We ran DFT-PBEsol on tetragonal ZrCu4S4 (I-42m) and found that its minimum optical phonon frequency ω_min at the Γ point (imaginary modes negative) is 65.19 1/cm, its mean electronic dielectric constant ε∞ is 9.234 and its mean long-wavelength refractive index is 3.039.

We ran DFT-r2SCAN on rhombohedral TlBa2AgI6 (R3) and found that its minimum optical phonon frequency ω_min at the Γ point (imaginary modes negative) is 27.64 1/cm, its mean electronic dielectric constant ε∞ is 3.886, its mean long-wavelength refractive index is 1.971 and its linear birefringence (e-ray index minus o-ray index) is -0.001.

When tetragonal ScYO2H2 (P-4m2) is calculated with DFT-PBEsol, the minimum optical phonon frequency ω_min at the Γ point (imaginary modes negative) is 122.0 1/cm, the mean electronic dielectric constant ε∞ is 5.519, the mean long-wavelength refractive index is 2.349 and the linear birefringence (e-ray index minus o-ray index) is -0.009.

We ran DFT-PBEsol on rhombohedral Bi2Ca3Ba3SbH3 (R32) (at 4 GPa) and found that its minimum optical phonon frequency ω_min at the Γ point (imaginary modes negative) is 44.05 1/cm.